Relaxed structures from a DFT study of Y on Nb's site at the 1/2⟨111⟩ screw dislocation in Nb (Im-3m)

They can include metastable forms and reference structures, such as a clean host or a free molecule. Learned potentials proposed many of the starting structures, and made any amorphous part.

The defect in the dipole's cell (Nb404Y), relaxed in PBEsol with the first 222 atoms held:
405
Lattice="20.0833 -20.8592 1.4861 20.0833 20.8592 -1.4861 0 0 8.5031" pbc="T T T"
Nb 20.99 17.399 -1.175
Nb 11.526 10.426 -0.655
Nb 15.645 8.146 -0.403
Nb 15.648 12.7 -0.422
Nb 19.699 5.807 -0.261
Nb 19.711 10.424 -0.332
Nb 19.703 15.042 -0.294
Nb 15.62 3.591 -0.241
Nb 19.57 1.177 -0.067
Nb 6.013 5.881 -0.106
Nb 19.572 19.676 -0.13
Nb 15.473 -1.025 0.122
Nb 10.142 3.651 0.221
Nb 10.147 8.156 0.206
Nb 27.484 -3.616 0.392
Nb 4.822 -1.022 0.353
Nb 14.277 5.873 0.534
Nb 14.278 10.423 0.451
Nb 18.362 8.129 0.621
Nb 18.365 12.718 0.604
Nb 22.359 15.099 0.624
Nb 8.775 1.329 0.714
Nb 4.669 3.598 0.686
Nb 18.322 17.317 0.713
Nb 31.622 -5.887 0.841
Nb 18.316 3.533 0.764
Nb 22.243 1.089 0.862
Nb 14.212 1.311 0.86
Nb 18.139 -1.093 1.017
Nb 8.76 5.883 1.038
Nb 22.065 -3.538 1.114
Nb 35.714 -3.602 1.193
Nb 3.562 -3.392 1.203
Nb 7.447 -1.036 1.178
Nb 22.019 -8.134 1.258
Nb 26.105 -5.878 1.344
Nb 12.903 8.155 1.34
Nb 12.908 12.694 1.323
Nb 26.103 -10.428 1.428
Nb 3.401 1.272 1.47
Nb 12.898 3.611 1.486
Nb 17.011 10.423 1.508
Nb 17.003 5.857 1.586
Nb 21.047 12.747 1.558
Nb 17.01 14.989 1.551
Nb 30.235 -8.16 1.673
Nb 30.24 -3.655 1.658
Nb 10.145 -1.034 1.655
Nb 20.987 3.453 1.705
Nb 20.99 17.399 1.659
Nb 16.892 1.268 1.823
Nb 7.389 3.617 1.793
Nb 20.811 -1.182 1.946
Nb 20.809 -19.681 2.008
Nb 34.369 -5.885 1.985
Nb 20.682 -5.812 2.14
Nb 24.762 -3.595 2.12
Nb 12.847 -1.041 2.131
Nb 11.53 5.879 2.225
Nb 11.526 10.426 2.18
Nb 24.733 -12.705 2.3
Nb 24.736 -8.151 2.282
Nb 2.158 -1.094 2.29
Nb 6.077 1.315 2.434
Nb 15.645 8.146 2.431
Nb 15.648 12.7 2.413
Nb 28.855 -10.43 2.534
Nb 28.852 -5.884 2.488
Nb 19.711 10.424 2.502
Nb 19.703 15.042 2.541
Nb 11.511 1.324 2.578
Nb 15.62 3.591 2.593
Nb 19.699 5.807 2.573
Nb 6.013 5.881 2.729
Nb 19.572 19.676 2.705
Nb 19.57 1.177 2.767
Nb 32.993 -3.622 2.92
Nb 23.49 -1.273 2.89
Nb 19.394 -3.457 3.008
Nb 15.473 -1.025 2.956
Nb 10.147 8.156 3.04
Nb 23.378 -5.862 3.127
Nb 10.142 3.651 3.055
Nb 23.371 -14.994 3.162
Nb 23.37 -10.428 3.205
Nb 27.484 -3.616 3.227
Nb 4.822 -1.022 3.187
Nb 14.278 10.423 3.285
Nb 27.473 -12.699 3.39
Nb 27.478 -8.159 3.373
Nb 14.277 5.873 3.369
Nb 18.365 12.718 3.439
Nb 8.775 1.329 3.548
Nb 4.669 3.598 3.52
Nb 18.362 8.129 3.456
Nb 22.359 15.099 3.459
Nb 18.322 17.317 3.547
Nb 18.316 3.533 3.599
Nb 31.622 -5.887 3.676
Nb 22.243 1.089 3.696
Nb 14.212 1.311 3.694
Nb 22.065 -3.538 3.949
Nb 18.139 -1.093 3.851
Nb 8.76 5.883 3.872
Nb 22.059 -17.322 4
Nb 35.714 -3.602 4.027
Nb 3.562 -3.392 4.038
Nb 7.447 -1.036 4.012
Nb 22.019 -8.134 4.092
Nb 26.105 -5.878 4.179
Nb 12.903 8.155 4.175
Nb 12.908 12.694 4.157
Nb 26.103 -10.428 4.262
Nb 3.401 1.272 4.305
Nb 12.898 3.611 4.321
Nb 17.011 10.423 4.342
Nb 17.003 5.857 4.421
Nb 21.047 12.747 4.392
Nb 17.01 14.989 4.386
Nb 30.235 -8.16 4.508
Nb 30.24 -3.655 4.492
Nb 10.145 -1.034 4.489
Nb 20.987 3.453 4.539
Nb 20.99 17.399 4.494
Nb 7.389 3.617 4.627
Nb 16.892 1.268 4.657
Nb 20.809 -19.681 4.843
Nb 34.369 -5.885 4.819
Nb 20.811 -1.182 4.78
Nb 20.682 -5.812 4.975
Nb 24.762 -3.596 4.954
Nb 12.847 -1.041 4.966
Nb 11.526 10.426 5.014
Nb 24.733 -12.705 5.135
Nb 24.736 -8.151 5.116
Nb 2.158 -1.094 5.124
Nb 11.53 5.879 5.059
Nb 15.648 12.7 5.247
Nb 28.852 -5.884 5.322
Nb 6.077 1.315 5.268
Nb 15.645 8.146 5.265
Nb 19.711 10.424 5.336
Nb 28.855 -10.43 5.368
Nb 11.511 1.324 5.412
Nb 15.62 3.591 5.428
Nb 19.699 5.807 5.407
Nb 19.703 15.042 5.375
Nb 19.572 19.676 5.539
Nb 19.57 1.177 5.602
Nb 6.013 5.881 5.563
Nb 23.49 -1.273 5.725
Nb 32.993 -3.622 5.755
Nb 19.394 -3.457 5.843
Nb 15.473 -1.025 5.79
Nb 10.142 3.651 5.89
Nb 10.147 8.156 5.874
Nb 23.371 -14.994 5.996
Nb 23.37 -10.427 6.039
Nb 23.378 -5.862 5.961
Nb 4.822 -1.022 6.022
Nb 27.484 -3.616 6.061
Nb 14.278 10.423 6.12
Nb 27.473 -12.699 6.225
Nb 27.478 -8.159 6.207
Nb 14.277 5.873 6.203
Nb 18.362 8.129 6.29
Nb 18.365 12.718 6.273
Nb 22.359 15.099 6.293
Nb 8.775 1.329 6.382
Nb 18.316 3.533 6.433
Nb 4.669 3.598 6.355
Nb 18.322 17.317 6.382
Nb 31.622 -5.887 6.51
Nb 22.243 1.089 6.53
Nb 14.212 1.311 6.529
Nb 18.139 -1.093 6.686
Nb 8.76 5.883 6.706
Nb 22.059 -17.322 6.834
Nb 22.065 -3.538 6.783
Nb 7.447 -1.036 6.847
Nb 22.019 -8.134 6.926
Nb 35.714 -3.602 6.861
Nb 3.562 -3.392 6.872
Nb 26.105 -5.878 7.013
Nb 12.903 8.155 7.009
Nb 12.908 12.694 6.991
Nb 26.103 -10.428 7.097
Nb 3.401 1.272 7.139
Nb 12.898 3.611 7.155
Nb 17.011 10.423 7.177
Nb 21.047 12.747 7.226
Nb 17.01 14.989 7.22
Nb 30.235 -8.16 7.342
Nb 30.24 -3.655 7.327
Nb 10.145 -1.034 7.324
Nb 17.003 5.857 7.255
Nb 20.987 3.453 7.373
Nb 16.892 1.268 7.491
Nb 7.389 3.617 7.461
Nb 20.811 -1.182 7.614
Nb 20.809 -19.681 7.677
Nb 34.369 -5.885 7.653
Nb 20.682 -5.812 7.809
Nb 24.762 -3.595 7.789
Nb 12.847 -1.041 7.8
Nb 11.53 5.879 7.894
Nb 24.733 -12.705 7.969
Nb 24.736 -8.151 7.951
Nb 2.158 -1.094 7.958
Nb 6.077 1.315 8.103
Nb 28.855 -10.43 8.202
Nb 28.852 -5.884 8.157
Nb 11.511 1.324 8.247
Nb 32.993 -3.622 8.589
Nb 23.49 -1.273 8.559
Nb 19.394 -3.457 8.677
Nb 23.371 -14.994 8.831
Nb 23.378 -5.862 8.795
Nb 23.37 -10.427 8.874
Nb 27.478 -8.159 9.042
Nb 27.473 -12.699 9.059
Nb 22.059 -17.322 9.669
Nb 27.595 10.439 -0.588
Nb 23.676 8.079 -0.366
Nb 23.684 12.777 -0.392
Nb 23.64 3.382 -0.239
Nb 34.18 3.351 -0.148
Nb 30.241 1.019 0.212
Nb 30.18 5.66 0.247
Nb 36.981 -1.28 0.41
Nb 26.296 12.789 0.424
Nb 26.285 8.07 0.453
Nb 11.457 -8.065 0.644
Nb 11.461 -3.378 0.558
Nb 26.283 3.359 0.582
Nb 22.365 10.426 0.59
Nb 32.936 1.017 0.702
Nb 36.83 3.374 0.675
Nb 22.351 5.751 0.658
Nb 7.532 -5.718 0.912
Nb 26.169 -1.318 1.018
Nb 32.859 5.7 0.969
Nb 18.035 -15.117 1.244
Nb 18.027 -5.751 1.227
Nb 31.606 -1.342 1.16
Nb 22.018 -12.723 1.274
Nb 18.023 -10.418 1.284
Nb 14.089 -3.367 1.295
Nb 28.907 3.362 1.327
Nb 28.884 8.082 1.254
Nb 14.078 -8.061 1.442
Nb 24.984 10.433 1.446
Nb 14.208 -12.789 1.468
Nb 35.561 1.012 1.528
Nb 24.977 5.713 1.51
Nb 24.991 15.135 1.474
Nb 21.039 8.102 1.576
Nb 10.093 -10.349 1.721
Nb 10.15 -5.729 1.665
Nb 24.907 1.017 1.756
Nb 31.551 3.363 1.944
Nb 6.207 -3.368 2.029
Nb 16.737 -3.388 2.12
Nb 28.87 -1.331 2.135
Nb 31.527 8.079 2.097
Nb 20.682 -15.048 2.169
Nb 20.674 -10.429 2.208
Nb 27.597 10.431 2.245
Nb 16.72 -12.777 2.275
Nb 16.704 -8.072 2.26
Nb 34.305 -1.325 2.28
Nb 27.601 5.718 2.297
Nb 12.762 -5.712 2.422
Nb 38.225 1.084 2.425
Nb 23.683 12.776 2.442
Nb 12.78 -10.409 2.482
Nb 23.681 8.079 2.464
Nb 27.533 1.031 2.578
Nb 23.639 3.383 2.596
Nb 8.827 -8.064 2.713
Nb 34.177 3.355 2.679
Nb 8.831 -3.381 2.766
Nb 19.396 -17.409 3.053
Nb 19.337 -12.753 3.145
Nb 19.342 -8.103 3.14
Nb 30.239 1.02 3.051
Nb 30.22 5.718 3.052
Nb 15.403 -15.156 3.235
Nb 15.391 -5.721 3.215
Nb 36.981 -1.279 3.244
Nb 15.394 -10.413 3.275
Nb 26.293 8.07 3.279
Nb 26.303 12.789 3.261
Nb 11.461 -3.38 3.393
Nb 26.288 3.361 3.419
Nb 22.367 10.424 3.427
Nb 11.459 -8.066 3.478
Nb 32.934 1.023 3.534
Nb 36.826 3.381 3.509
Nb 22.354 5.754 3.495
Nb 7.534 -5.722 3.749
Nb 32.86 5.702 3.784
Nb 26.168 -1.318 3.852
Nb 31.606 -1.341 3.995
Nb 18.029 -15.113 4.086
Nb 22.022 -12.723 4.107
Nb 18.016 -10.422 4.125
Nb 18.027 -5.751 4.062
Nb 14.089 -3.367 4.13
Nb 28.91 8.081 4.082
Nb 28.917 3.37 4.156
Nb 14.089 -12.789 4.273
Nb 14.076 -8.065 4.27
Nb 24.986 5.711 4.34
Nb 24.995 10.434 4.274
Nb 24.989 15.138 4.307
Nb 35.56 1.013 4.362
Nb 21.037 8.102 4.409
Nb 10.136 -10.414 4.525
Nb 10.149 -5.731 4.505
Nb 24.906 1.015 4.59
Nb 31.56 8.079 4.748
Nb 31.548 3.363 4.778
Nb 6.206 -3.367 4.863
Nb 20.683 -15.046 4.999
Nb 20.676 -10.43 5.039
Nb 16.738 -3.389 4.955
Nb 28.869 -1.335 4.97
Nb 16.707 -12.778 5.104
Nb 16.7 -8.079 5.093
Nb 34.304 -1.323 5.114
Nb 27.608 5.706 5.128
Nb 27.604 10.443 5.077
Nb 12.78 -10.413 5.297
Nb 12.759 -5.718 5.254
Nb 38.224 1.085 5.259
Nb 23.686 8.079 5.299
Nb 23.686 12.776 5.275
Nb 27.534 1.031 5.412
Nb 23.641 3.383 5.429
Nb 8.837 -8.074 5.542
Nb 34.188 3.346 5.508
Nb 8.831 -3.38 5.6
Nb 19.398 -17.408 5.886
Nb 30.239 1.015 5.881
Nb 30.22 5.715 5.869
Nb 19.342 -12.753 5.98
Nb 19.344 -8.104 5.973
Nb 15.389 -5.723 6.049
Nb 15.411 -15.143 6.068
Nb 15.402 -10.427 6.107
Nb 36.98 -1.278 6.078
Nb 26.282 8.071 6.109
Nb 26.299 12.795 6.096
Nb 11.461 -3.379 6.226
Nb 11.454 -8.067 6.313
Nb 26.286 3.355 6.254
Nb 36.832 3.379 6.347
Nb 22.353 5.752 6.325
Nb 22.367 10.426 6.257
Nb 32.932 1.02 6.372
Nb 7.534 -5.721 6.583
Nb 32.896 5.638 6.588
Nb 26.168 -1.318 6.687
Nb 31.606 -1.343 6.829
Nb 18.04 -15.113 6.915
Nb 22.022 -12.723 6.94
Nb 18.025 -5.755 6.895
Nb 28.796 8.083 6.894
Nb 18.027 -10.423 6.954
Nb 14.088 -3.369 6.963
Nb 28.916 3.367 6.985
Nb 14.114 -12.789 7.101
Nb 14.086 -8.055 7.099
Nb 24.987 10.437 7.115
Nb 24.989 15.138 7.142
Nb 35.561 1.009 7.198
Nb 24.98 5.709 7.18
Nb 21.043 8.102 7.242
Nb 10.135 -10.41 7.342
Nb 10.146 -5.725 7.337
Nb 24.906 1.015 7.424
Nb 31.55 3.361 7.612
Nb 6.206 -3.367 7.698
Y 31.549 8.087 7.673
Nb 20.685 -15.049 7.836
Nb 16.737 -3.389 7.788
Nb 28.87 -1.334 7.804
Nb 16.717 -12.778 7.928
Nb 20.678 -10.428 7.875
Nb 16.706 -8.078 7.932
Nb 34.306 -1.327 7.949
Nb 27.601 5.711 7.968
Nb 12.822 -10.343 8.099
Nb 12.758 -5.716 8.093
Nb 38.226 1.083 8.094
Nb 27.533 1.028 8.246
Nb 8.835 -8.071 8.371
Nb 8.831 -3.378 8.435
Nb 19.398 -17.41 8.721
Nb 19.347 -12.753 8.81
Nb 19.344 -8.102 8.808
Nb 15.411 -15.15 8.901
Nb 15.403 -10.42 8.94
Nb 15.392 -5.718 8.885

The defect in the dipole's cell (Nb404Y), relaxed in PBEsol with the first 222 atoms held:
405
Lattice="20.0833 -20.8592 1.4861 20.0833 20.8592 -1.4861 0 0 8.5031" pbc="T T T"
Nb 34.175 3.365 -0.151
Nb 6.013 5.881 -0.106
Nb 15.473 -1.025 0.122
Nb 30.237 1.029 0.224
Nb 10.142 3.651 0.221
Nb 30.234 5.734 0.209
Nb 27.484 -3.616 0.392
Nb 11.457 -8.085 0.644
Nb 11.462 -3.385 0.558
Nb 32.935 1.031 0.701
Nb 8.775 1.329 0.714
Nb 36.821 3.387 0.676
Nb 4.669 3.598 0.686
Nb 26.17 -1.316 1.019
Nb 18.139 -1.093 1.017
Nb 32.847 5.721 0.962
Nb 8.76 5.883 1.038
Nb 22.065 -3.538 1.114
Nb 18.024 -5.757 1.225
Nb 31.607 -1.334 1.165
Nb 7.447 -1.036 1.178
Nb 18.022 -15.104 1.255
Nb 22.016 -12.722 1.275
Nb 18.009 -10.43 1.293
Nb 22.019 -8.134 1.258
Nb 26.105 -5.878 1.344
Nb 14.088 -3.372 1.294
Nb 28.92 3.38 1.321
Nb 26.103 -10.428 1.428
Nb 14.072 -8.076 1.438
Nb 14.071 -12.788 1.451
Nb 35.56 1.017 1.526
Nb 3.401 1.272 1.47
Nb 10.148 -5.739 1.67
Nb 30.24 -3.655 1.658
Nb 10.145 -1.034 1.655
Nb 7.389 3.617 1.793
Nb 20.811 -1.182 1.946
Nb 31.551 3.379 1.945
Nb 20.809 -19.681 2.008
Nb 31.542 8.079 2.007
Nb 20.682 -5.812 2.14
Nb 24.762 -3.595 2.12
Nb 16.736 -3.391 2.119
Nb 28.871 -1.329 2.136
Nb 12.847 -1.041 2.131
Nb 20.678 -15.047 2.173
Nb 20.67 -10.429 2.211
Nb 16.691 -12.777 2.273
Nb 24.733 -12.705 2.3
Nb 24.736 -8.151 2.282
Nb 16.692 -8.084 2.259
Nb 12.761 -5.727 2.421
Nb 38.224 1.089 2.424
Nb 6.077 1.315 2.434
Nb 12.764 -10.432 2.472
Nb 28.852 -5.884 2.488
Nb 27.535 1.036 2.581
Nb 11.511 1.324 2.578
Nb 34.175 3.365 2.683
Nb 6.013 5.881 2.729
Nb 8.831 -3.384 2.768
Nb 23.49 -1.273 2.89
Nb 19.394 -3.457 3.008
Nb 15.473 -1.025 2.956
Nb 30.234 5.734 3.043
Nb 19.392 -17.403 3.054
Nb 19.336 -8.107 3.14
Nb 23.378 -5.862 3.127
Nb 30.237 1.029 3.058
Nb 10.142 3.651 3.055
Nb 15.39 -15.137 3.239
Nb 23.371 -14.994 3.162
Nb 19.334 -12.752 3.156
Nb 23.37 -10.428 3.205
Nb 15.388 -5.726 3.211
Nb 27.484 -3.616 3.227
Nb 15.38 -10.431 3.275
Nb 27.473 -12.699 3.39
Nb 27.478 -8.159 3.373
Nb 11.462 -3.385 3.392
Nb 11.457 -8.085 3.478
Nb 32.935 1.031 3.535
Nb 8.775 1.329 3.548
Nb 36.821 3.387 3.51
Nb 4.669 3.598 3.52
Nb 32.847 5.721 3.796
Nb 22.065 -3.538 3.949
Nb 26.17 -1.316 3.853
Nb 18.139 -1.093 3.851
Nb 8.76 5.883 3.872
Nb 22.059 -17.322 4
Nb 31.607 -1.334 3.999
Nb 7.447 -1.036 4.012
Nb 18.022 -15.104 4.089
Nb 22.016 -12.722 4.109
Nb 18.009 -10.43 4.128
Nb 22.019 -8.134 4.092
Nb 18.024 -5.757 4.059
Nb 14.088 -3.372 4.128
Nb 26.105 -5.878 4.179
Nb 28.92 3.38 4.155
Nb 14.071 -12.788 4.286
Nb 26.103 -10.428 4.262
Nb 14.072 -8.076 4.272
Nb 3.401 1.272 4.305
Nb 35.56 1.017 4.36
Nb 10.148 -5.739 4.504
Nb 30.24 -3.655 4.492
Nb 10.145 -1.034 4.489
Nb 7.389 3.617 4.627
Nb 20.809 -19.681 4.843
Nb 20.811 -1.182 4.78
Nb 31.551 3.379 4.78
Nb 31.542 8.079 4.841
Nb 20.678 -15.047 5.007
Nb 20.67 -10.429 5.046
Nb 20.682 -5.812 4.975
Nb 24.762 -3.596 4.954
Nb 16.736 -3.391 4.953
Nb 28.871 -1.329 4.97
Nb 12.847 -1.041 4.966
Nb 16.691 -12.777 5.107
Nb 24.733 -12.705 5.135
Nb 24.736 -8.151 5.116
Nb 16.692 -8.084 5.093
Nb 12.764 -10.432 5.306
Nb 28.852 -5.884 5.322
Nb 12.761 -5.727 5.255
Nb 38.224 1.089 5.258
Nb 6.077 1.315 5.268
Nb 27.535 1.036 5.416
Nb 11.511 1.324 5.412
Nb 34.175 3.365 5.518
Nb 8.831 -3.384 5.602
Nb 6.013 5.881 5.563
Nb 23.49 -1.273 5.725
Nb 19.394 -3.457 5.843
Nb 15.473 -1.025 5.79
Nb 19.392 -17.404 5.888
Nb 30.237 1.029 5.892
Nb 10.142 3.651 5.89
Nb 30.234 5.734 5.878
Nb 23.371 -14.994 5.996
Nb 19.334 -12.752 5.99
Nb 23.37 -10.427 6.039
Nb 19.336 -8.107 5.975
Nb 23.378 -5.862 5.961
Nb 15.388 -5.726 6.045
Nb 15.39 -15.137 6.073
Nb 15.38 -10.431 6.11
Nb 27.484 -3.616 6.061
Nb 27.473 -12.699 6.225
Nb 27.478 -8.159 6.207
Nb 11.462 -3.385 6.226
Nb 11.457 -8.085 6.313
Nb 36.821 3.387 6.344
Nb 32.935 1.031 6.37
Nb 8.775 1.329 6.382
Nb 4.669 3.598 6.355
Nb 32.847 5.721 6.63
Nb 26.17 -1.316 6.688
Nb 18.139 -1.093 6.686
Nb 8.76 5.883 6.706
Nb 22.059 -17.322 6.834
Nb 22.065 -3.538 6.783
Nb 31.607 -1.334 6.833
Nb 7.447 -1.036 6.847
Nb 18.022 -15.104 6.923
Nb 22.016 -12.722 6.943
Nb 22.019 -8.134 6.926
Nb 18.024 -5.757 6.894
Nb 18.009 -10.43 6.962
Nb 26.105 -5.878 7.013
Nb 14.088 -3.372 6.962
Nb 28.92 3.38 6.99
Nb 14.071 -12.788 7.12
Nb 26.103 -10.428 7.097
Nb 14.072 -8.075 7.106
Nb 3.401 1.272 7.139
Nb 35.56 1.017 7.195
Nb 10.148 -5.739 7.339
Nb 30.24 -3.655 7.327
Nb 10.145 -1.034 7.324
Nb 7.389 3.617 7.461
Nb 20.811 -1.182 7.614
Nb 31.551 3.379 7.614
Nb 20.809 -19.681 7.677
Nb 31.542 8.079 7.675
Nb 20.678 -15.047 7.841
Nb 20.682 -5.812 7.809
Nb 24.762 -3.595 7.789
Nb 16.736 -3.391 7.787
Nb 28.871 -1.329 7.804
Nb 12.847 -1.041 7.8
Nb 16.691 -12.777 7.942
Nb 20.67 -10.429 7.88
Nb 16.692 -8.084 7.927
Nb 24.733 -12.705 7.969
Nb 24.736 -8.151 7.951
Nb 12.764 -10.432 8.14
Nb 12.761 -5.727 8.089
Nb 38.224 1.089 8.092
Nb 6.077 1.315 8.103
Nb 28.852 -5.884 8.157
Nb 11.511 1.324 8.247
Nb 27.535 1.036 8.25
Nb 8.831 -3.384 8.437
Nb 23.49 -1.273 8.559
Nb 19.392 -17.403 8.723
Nb 19.394 -3.457 8.677
Nb 23.371 -14.994 8.831
Nb 19.334 -12.752 8.824
Nb 19.336 -8.107 8.809
Nb 23.378 -5.862 8.795
Nb 15.39 -15.137 8.907
Nb 15.38 -10.431 8.944
Nb 23.37 -10.427 8.874
Nb 15.388 -5.726 8.88
Nb 27.478 -8.159 9.042
Nb 27.473 -12.699 9.059
Nb 22.059 -17.322 9.669
Nb 20.988 17.408 -1.177
Nb 11.522 10.426 -0.65
Nb 27.624 10.427 -0.598
Nb 15.628 8.132 -0.402
Nb 23.709 8.075 -0.38
Nb 19.709 10.424 -0.429
Nb 15.632 12.716 -0.421
Nb 23.709 12.777 -0.394
Nb 19.69 5.787 -0.262
Nb 19.695 15.063 -0.294
Nb 23.646 3.384 -0.236
Nb 15.617 3.585 -0.246
Nb 19.57 1.172 -0.069
Nb 19.572 19.683 -0.132
Nb 10.144 8.155 0.208
Nb 36.978 -1.271 0.404
Nb 4.824 -1.019 0.354
Nb 26.324 8.065 0.437
Nb 14.251 10.424 0.446
Nb 26.325 12.789 0.424
Nb 14.263 5.864 0.531
Nb 26.295 3.364 0.586
Nb 22.37 5.729 0.649
Nb 18.346 8.101 0.611
Nb 22.406 10.425 0.573
Nb 18.35 12.748 0.593
Nb 22.372 15.123 0.619
Nb 18.319 17.335 0.709
Nb 31.616 -5.883 0.84
Nb 18.313 3.516 0.761
Nb 7.542 -5.723 0.916
Nb 22.244 1.085 0.863
Nb 14.21 1.308 0.858
Nb 35.71 -3.596 1.187
Nb 3.563 -3.389 1.208
Nb 28.931 8.08 1.232
Nb 12.891 8.146 1.346
Nb 12.896 12.703 1.328
Nb 25.019 10.427 1.43
Nb 12.894 3.607 1.484
Nb 25.007 5.716 1.507
Nb 21.108 8.002 1.542
Nb 16.895 10.424 1.471
Nb 21.11 12.847 1.525
Nb 17 15.005 1.542
Nb 25.006 15.138 1.48
Nb 16.993 5.844 1.578
Nb 10.154 -10.432 1.681
Nb 30.231 -8.16 1.675
Nb 20.985 3.438 1.708
Nb 20.988 17.413 1.663
Nb 24.909 1.018 1.758
Nb 16.889 1.262 1.82
Nb 34.355 -5.875 1.981
Nb 6.209 -3.367 2.031
Nb 11.523 5.876 2.224
Nb 11.517 10.426 2.185
Nb 27.626 10.427 2.233
Nb 34.302 -1.317 2.277
Nb 2.16 -1.09 2.291
Nb 27.627 5.718 2.291
Nb 15.622 8.136 2.432
Nb 15.626 12.711 2.412
Nb 23.709 12.785 2.439
Nb 28.852 -10.43 2.535
Nb 23.709 8.067 2.454
Y 19.706 10.426 2.505
Nb 19.702 15.067 2.541
Nb 23.649 3.379 2.601
Nb 15.615 3.582 2.584
Nb 19.699 5.784 2.574
Nb 8.846 -8.083 2.704
Nb 19.573 19.685 2.704
Nb 19.57 1.169 2.766
Nb 32.989 -3.617 2.917
Nb 10.14 8.155 3.042
Nb 36.978 -1.27 3.24
Nb 4.823 -1.02 3.188
Nb 26.321 8.062 3.27
Nb 14.258 10.423 3.292
Nb 26.321 12.792 3.256
Nb 26.297 3.362 3.421
Nb 14.264 5.87 3.363
Nb 22.367 5.733 3.495
Nb 18.307 8.022 3.496
Nb 22.486 10.425 3.453
Nb 18.308 12.828 3.478
Nb 22.368 15.118 3.466
Nb 18.326 17.334 3.54
Nb 18.32 3.517 3.591
Nb 31.615 -5.884 3.674
Nb 22.245 1.083 3.698
Nb 14.211 1.309 3.693
Nb 7.542 -5.722 3.75
Nb 35.708 -3.594 4.018
Nb 3.567 -3.384 4.044
Nb 28.93 8.08 4.068
Nb 12.887 8.15 4.177
Nb 12.89 12.699 4.159
Nb 12.896 3.608 4.319
Nb 25.006 5.71 4.339
Nb 25.025 10.426 4.276
Nb 25.004 15.144 4.311
Nb 16.989 5.835 4.428
Nb 21.063 8.07 4.422
Nb 16.977 10.424 4.358
Nb 21.063 12.779 4.407
Nb 16.996 15.013 4.392
Nb 10.15 -10.432 4.517
Nb 30.227 -8.159 4.51
Nb 20.989 3.434 4.541
Nb 20.993 17.417 4.495
Nb 24.91 1.017 4.593
Nb 16.89 1.266 4.655
Nb 34.356 -5.882 4.812
Nb 6.211 -3.365 4.866
Nb 11.519 10.426 5.018
Nb 34.304 -1.318 5.112
Nb 2.161 -1.088 5.126
Nb 27.626 5.719 5.127
Nb 11.525 5.877 5.059
Nb 27.62 10.427 5.071
Nb 15.625 12.705 5.248
Nb 15.622 8.142 5.266
Nb 23.702 8.064 5.289
Nb 23.703 12.788 5.275
Nb 28.851 -10.43 5.37
Nb 23.647 3.381 5.434
Nb 15.619 3.588 5.421
Nb 19.704 5.786 5.407
Nb 19.709 10.423 5.438
Nb 19.708 15.064 5.375
Nb 8.845 -8.084 5.54
Nb 19.574 19.684 5.539
Nb 19.571 1.17 5.602
Nb 32.992 -3.619 5.752
Nb 10.142 8.155 5.877
Nb 4.824 -1.019 6.023
Nb 36.98 -1.274 6.075
Nb 26.315 8.065 6.11
Nb 14.263 10.424 6.121
Nb 26.315 12.789 6.097
Nb 14.267 5.871 6.203
Nb 26.296 3.362 6.257
Nb 22.363 5.739 6.323
Nb 18.35 8.11 6.296
Nb 22.392 10.425 6.255
Nb 18.353 12.737 6.277
Nb 22.365 15.112 6.293
Nb 18.317 3.524 6.432
Nb 18.324 17.327 6.38
Nb 31.617 -5.885 6.51
Nb 22.245 1.085 6.534
Nb 14.21 1.308 6.527
Nb 7.541 -5.723 6.586
Nb 35.713 -3.6 6.855
Nb 3.565 -3.386 6.877
Nb 28.929 8.081 6.899
Nb 12.894 8.15 7.01
Nb 12.899 12.699 6.993
Nb 25.014 10.427 7.107
Nb 25 15.136 7.143
Nb 12.896 3.608 7.151
Nb 25.001 5.718 7.171
Nb 21.056 8.082 7.242
Nb 16.985 10.423 7.173
Nb 21.058 12.768 7.225
Nb 17.002 15 7.221
Nb 30.229 -8.16 7.345
Nb 16.995 5.848 7.255
Nb 10.156 -10.432 7.351
Nb 24.91 1.017 7.427
Nb 20.985 3.443 7.372
Nb 16.889 1.263 7.488
Nb 34.359 -5.883 7.653
Nb 6.21 -3.366 7.702
Nb 34.303 -1.317 7.946
Nb 11.524 5.875 7.893
Nb 2.161 -1.09 7.962
Nb 27.627 5.719 7.96
Nb 28.851 -10.43 8.205
Nb 8.845 -8.085 8.371
Nb 32.991 -3.618 8.585
